DFT results

Compound  System  Functional  Remark  Cu 2p3/2 binding energy (referenced to the Fermi level, calibrated to one measured line) [eV]  E<sub>B</sub>(Cu 2p3/2) − E<sub>B</sub>(substrate Cu 2p3/2) [eV]
clean Cu(111)  surface Cu atom (bonded to 9 Cu, and to Cl of the adsorbate; level with the adsorbate-free surface's top heavy atom; one of 3 alike) beside reacted ClF (split into F (on Cu) and Cl (on Cu)), areal coverage of 1.14 per square nanometer  RPBE ΔSCF on r2SCAN+rVV10 geometries  its lab check passed, but had no case like this; other products may be lower  932.59  -0.22